Calculated properties

Al6Zn6ScY2 [Fmmm, No. 69], +1.2% [001] uniaxial strain; PBEsol; atomic volume: 17.6 A^3/atom
ordered Cd0.4Mg0.6Te [I-4m2, No. 119]; SCAN+rVV10; effective mass of electrons: 0.15 m₀